Calculated properties

Within BEEF-vdW on rev-vdW-DF2 geometries, an ordered monolayer of the carboxylic acid C7H6O2 (R-COOH → RCOO* + ½ H2, R = phenyl) on bare Ta(110) (4.35 molecules per nm², 2 per cell) (remark: not checked against measurements) is found to have a work function of the uncoated surface of 5.00 eV.

An ordered monolayer of the thiol C12H26S (R-SH → RS* + ½ H2, R = dodecyl) on bare Ni(111) surface (Γ = 4.81 molecules nm⁻², 1/cell) was studied in optB88-vdW on rev-vdW-DF2 geometries (remark: not checked against measurements; noisy by about 0.05 eV), where its work function of the uncoated surface equals 5.39 eV.

An ordered monolayer of the phosphonic acid C2H7O3P (R-PO(OH)2 → RPO3H* + ½ H2, R = ethyl) on bare Ir(111) surface (Γ = 3.93 molecules nm⁻², 1/cell) was studied in optB88-vdW on rev-vdW-DF2 geometries (remark: not checked against measurements; noisy by about 0.05 eV), where its work function of the uncoated surface equals 5.77 eV.

An ordered monolayer of the amine C12H27N (R-NH2 → RNH2*, R = dodecyl) on clean (001) surface of tetragonal, β-Mo<sub>2</sub>N-structured W<sub>2</sub>N (Γ = 3.64 molecules nm⁻², 2/cell) was studied in rev-vdW-DF2 (remark: not checked against measurements), where its work function of the uncoated surface equals 4.23 eV.